First-principles data

[PBEsol] magnesium telluride (P6422): relative energy vs. the wurtzite polymorph = 64.78 meV/atom
[r2SCAN] Ba2TiVO6 (P4/mmm), +2% uniaxial strain along [001]: average Poisson strain = -0.566 %